Calculated properties

With r2SCAN with spin-orbit coupling, we obtain for InSnO3 (R-3) an electronic band gap (r2SCAN meta-GGA, SOC included) of 0.00 eV.
Calculations on PaIr3B2 (P2/m) (no spin) with DFT (r2SCAN) yield a calculated bandgap energy of 0.0 eV.
In the lab, KSb (P21/c) shows a band gap of 0.9 eV. Calculations on KSb (P21/c) with hybrid DFT (HSE06) yield a calculated minimum direct band gap of 1.25 eV.
With DFT (r2SCAN), we obtain for MgCoC (P42/mmc) a maximum magnetic moment on an individual atom of 1.23 μB, a magnetisation μ0M of 0.00 T, an absolute spin polarisation at the Fermi level of 0.00 % and an energy by which FM order is favored over the best competing order of -156 meV per magnetic atom.
With r2SCAN+rVV10, we obtain for TiVMoSe5 (P-3) (remark: the magnetic order is undecided) a maximum magnetic moment on an individual atom of 2.21 μB, a magnetisation μ0M of 0.00 T, an absolute spin polarisation at the Fermi level of 3 % and an energy by which FM order is favored over the best competing order of -49 meV per magnetic atom.
With DFT (r2SCAN), we obtain for KLaAg6Sc3TaO12 (P312) a magnetization M of 0.0 μB per atom.
With the RPA on the spins' coupling (on r2SCAN+U's orbitals), we obtain for Ba2NbMoO6 (Fm-3m) an E_AFM − EFM (RPA) of -109 meV per magnetic atom.
Calculations on ZnGeSb2 (R3m) with r2SCAN+D4 yield a modulus of elasticity in shear of 22 GPa and a Young's modulus E of 59 GPa.